r²SCAN+U run on VWF6 (R-3, no. 148) finished: magnetic moment per atom = 0.62 Bohr magnetons per atom
r²SCAN+rVV10 run on Na2ZrGeSe4 (P2/m, no. 10) finished: formation enthalpy = -1.19 eV atom⁻¹
r²SCAN run on Cr4NiSb5 (C2, no. 5) finished: magnetic moment per atom = 0.00 Bohr magnetons per atom
r²SCAN+U run on Cs2Co2O5 (Cccm, no. 66) finished: density = 4.17 g cm⁻³
r²SCAN+rVV10 run on HgGa2Te4 (I-42m, no. 121) finished: magnetic moment per atom = 0.00 Bohr magnetons per atom
the RPA on formation and cohesion (on PBEsol's orbitals) run on Pt2CuAl (P4/mmm) finished: E_f (RPA) = -0.74 eV atom⁻¹
r²SCAN run on Cs2NaAlP2 (Ibam) finished: formation enthalpy = -0.70 eV atom⁻¹
r²SCAN+D4 run on SiNBr (Pca21, no. 29) finished: formation enthalpy = -1.15 eV atom⁻¹
GGA-PBE run on ScTi2VZn2 (P4/mmm, no. 123) finished: average volume per atom = 16.6 Å³ per atom
HSE run on LuBiO3 (R3c, no. 161) finished: theoretical minimum direct band gap = 4.44 eV
r²SCAN+U run on NiCrO4 (Cmcm, no. 63) finished: splitting (bipolar) = 0.00 eV
r²SCAN+U run on Ag2MnV2O8 (P1, no. 1) finished: formation enthalpy = -1.74 eV atom⁻¹